First-principles data

[PBE0-D3(BJ)] gaseous SiCl3(OSiH3): magnitude of the dipole moment = 1.46 D, ε_HOMO = -9.32 eV, calculated H-L gap = 8.68 eV, zero-point vibrational energy = 94.1 kJ/mol, standard entropy S° at 298 K = 405 J/(mol K), harmonic ν̃ of the most intense IR band = 1138 cm^-1
[ωB97X-D3(BJ)] gaseous In(SiH2Cl)Cl2: permanent electric dipole moment (μ) = 3.25 D
[PBE0-D3(BJ)] gaseous Ge(nBu)Cl3: magnitude of the dipole moment = 3.34 D, ε_HOMO = -8.78 eV, calculated H-L gap = 7.47 eV, zero-point vibrational energy = 333.6 kJ/mol, standard entropy S° at 298 K = 457 J/(mol K), harmonic ν̃ of the most intense IR band = 431 cm^-1
[scalar-relativistic r2SCAN] isolated neutral P–In diatomic system, lowest state found, a positive value means In is the positive end of the dipole: dipole moment μ at an interatomic distance of 0.6 Å = 2.04 D, dipole moment μ at an interatomic distance of 0.7 Å = -2.01 D, dipole moment μ at an interatomic distance of 0.8 Å = -0.27 D, dipole moment μ at an interatomic distance of 0.9 Å = 0.27 D, dipole moment μ at an interatomic distance of 1 Å = 0.55 D, dipole moment μ at an interatomic distance of 1.1 Å = 0.78 D
[PBE0-D3(BJ)] gaseous AlH2Me: magnitude of the dipole moment = 0.75 D, ε_HOMO = -8.09 eV, calculated H-L gap = 6.76 eV, zero-point vibrational energy = 125.3 kJ/mol, standard entropy S° at 298 K = 263 J/(mol K), harmonic ν̃ of the most intense IR band = 1903 cm^-1
[scalar-relativistic r2SCAN] isolated neutral Sb–Xe diatomic system, lowest state found, a positive value means Xe is the positive end of the dipole: dipole moment μ at an interatomic distance of 0.35 Å = 0.44 D, dipole moment μ at an interatomic distance of 0.4 Å = 2.10 D, dipole moment μ at an interatomic distance of 0.45 Å = 0.37 D, dipole moment μ at an interatomic distance of 0.5 Å = -0.05 D, dipole moment μ at an interatomic distance of 0.6 Å = 0.15 D, dipole moment μ at an interatomic distance of 0.7 Å = 0.49 D
[PBE0-D3(BJ)] gaseous ZrCp(OH)3: magnitude of the dipole moment = 2.66 D, ε_HOMO = -7.26 eV, calculated H-L gap = 6.92 eV, zero-point vibrational energy = 318.9 kJ/mol, standard entropy S° at 298 K = 460 J/(mol K), harmonic ν̃ of the most intense IR band = 4008 cm^-1
[scalar-relativistic r2SCAN] isolated neutral Ga–Re diatomic system, lowest state found, a positive value means Re is the positive end of the dipole: dipole moment μ at an interatomic distance of 1.4 Å = 0.35 D, dipole moment μ at an interatomic distance of 1.5 Å = 0.59 D, dipole moment μ at an interatomic distance of 1.6 Å = 0.75 D, dipole moment μ at an interatomic distance of 1.8 Å = 0.91 D, dipole moment μ at an interatomic distance of 2 Å = 0.91 D, dipole moment μ at an interatomic distance of 2.2 Å = 0.86 D
[scalar-relativistic r2SCAN] an isolated pair of neutral Na and Y atoms, lowest electronic state found, positive if the Y end is positive: dipole moment μ at an interatomic distance of 0.5 Å = 3.02 D, dipole moment μ at an interatomic distance of 0.6 Å = 2.02 D, dipole moment μ at an interatomic distance of 0.7 Å = 2.27 D, dipole moment μ at an interatomic distance of 0.8 Å = 2.40 D, dipole moment μ at an interatomic distance of 0.9 Å = 2.15 D, dipole moment μ at an interatomic distance of 1 Å = 1.63 D
[scalar-relativistic r2SCAN] isolated neutral Al–Cl diatomic system, lowest state found, a positive value means Cl is the positive end of the dipole: dipole moment μ at an interatomic distance of 0.9 Å = 2.67 D, dipole moment μ at an interatomic distance of 1 Å = 2.67 D, dipole moment μ at an interatomic distance of 1.1 Å = 2.62 D, dipole moment μ at an interatomic distance of 1.2 Å = 2.57 D, dipole moment μ at an interatomic distance of 1.3 Å = 2.47 D, dipole moment μ at an interatomic distance of 1.4 Å = 2.29 D
[rev-vdW-DF2] gaseous In(iPr-guan)3, from the crystal with space group P-1, 2 formula units per primitive cell: net dipole moment = 0.03 D, lowest harmonic vibrational frequency = 36 cm^-1, mean bond length ⟨d(In–N)⟩ = 2.292 Å
[ωB97M-V without VV10//ωB97X-D3(BJ)] gaseous AsI, name: arsenic monoiodide: magnitude of the dipole moment = 0.81 D
[PBE0-D3(BJ)] gaseous Si(NMe2)(OiPr)3: magnitude of the dipole moment = 0.78 D, ε_HOMO = -6.32 eV, calculated H-L gap = 6.10 eV, zero-point vibrational energy = 1000.8 kJ/mol, standard entropy S° at 298 K = 641 J/(mol K), harmonic ν̃ of the most intense IR band = 1076 cm^-1
[ωB97M-V without VV10//ωB97X-D3(BJ)] gaseous SbH3, name: antimony trihydride: magnitude of the dipole moment = 0.29 D
[PBE0-D3(BJ)] gaseous P(NHtBu)3: magnitude of the dipole moment = 0.18 D, ε_HOMO = -5.26 eV, calculated H-L gap = 5.02 eV, zero-point vibrational energy = 1095.1 kJ/mol, standard entropy S° at 298 K = 608 J/(mol K), harmonic ν̃ of the most intense IR band = 1258 cm^-1
[ωB97M-V without VV10//ωB97X-D3(BJ)] gaseous SiEt3Cl, name: chlorotriethylsilane: magnitude of the dipole moment = 2.16 D
[rev-vdW-DF2] gaseous In(C15H27P2) (C15H27P2 has SMILES CC(C)(C)c1pc(C(C)(C)C)c(C(C)(C)C)[p-]1), from the crystal with space group P-1, 2 formula units per primitive cell, an ordered model of a disordered crystal: net dipole moment = 1.33 D, mean bond length ⟨d(In–P)⟩ = 2.870 Å
[PBE0-D3(BJ)] gaseous WO2HI: magnitude of the dipole moment = 2.64 D, ε_HOMO = -8.72 eV, calculated H-L gap = 5.18 eV, zero-point vibrational energy = 37.9 kJ/mol, standard entropy S° at 298 K = 341 J/(mol K), harmonic ν̃ of the most intense IR band = 1027 cm^-1
[PBE0-D3(BJ)] gaseous AsMe2(iPr): magnitude of the dipole moment = 1.06 D, ε_HOMO = -6.43 eV, calculated H-L gap = 6.27 eV, zero-point vibrational energy = 440.1 kJ/mol, standard entropy S° at 298 K = 398 J/(mol K), harmonic ν̃ of the most intense IR band = 3033 cm^-1
[PBE0-D3(BJ)] gaseous BMe2(SiH3): magnitude of the dipole moment = 1.36 D, ε_HOMO = -7.60 eV, calculated H-L gap = 6.27 eV, zero-point vibrational energy = 263.8 kJ/mol, standard entropy S° at 298 K = 356 J/(mol K), harmonic ν̃ of the most intense IR band = 2193 cm^-1
[ωB97M-V without VV10//ωB97X-D3(BJ)] gaseous SeOF4, name: tetrafluorooxoselenium: magnitude of the dipole moment = 1.01 D
[ωB97M-V without VV10//ωB97X-D3(BJ)] gaseous AsH2(NEtMe), name: (ethylmethylamino)arsine: magnitude of the dipole moment = 0.88 D
[scalar-relativistic r2SCAN] isolated neutral Ge–Zr diatomic system, lowest state found, a positive value means Zr is the positive end of the dipole: dipole moment μ at an interatomic distance of 2.2 Å = 3.05 D
[PBE0-D3(BJ)] gaseous Ca(dmap)2, dmap: 1-dimethylamino-2-propoxo: magnitude of the dipole moment = 4.13 D, ε_HOMO = -5.83 eV, calculated H-L gap = 5.36 eV, zero-point vibrational energy = 898.5 kJ/mol, standard entropy S° at 298 K = 603 J/(mol K), harmonic ν̃ of the most intense IR band = 2988 cm^-1